Within HSE06 on r²SCAN geometries, a Zn atom (bonded to 5 O; to 4 O without the defect; 2.41 Å from the defect) at interstitial H (charge -1; as a hydroxyl; nearest metals Zn at 2.4 Å, Zn at 2.4 Å, Zn at 2.7 Å, Zn at 2.7 Å and Zn at 3.0 Å) in In-Zn-O in the amorphous phase (In:Zn at. ratio 1:5) (remark: such values missed their lab check; a learned potential made the glass; it may ionize in a larger cell; metals trap two of the electrons, and in HSE06 such forms are almost never as stable as charge +1; includes a lasting rearrangement of the glass) is found to have a zinc-67 quadrupolar coupling C_Q of -7.6 MHz.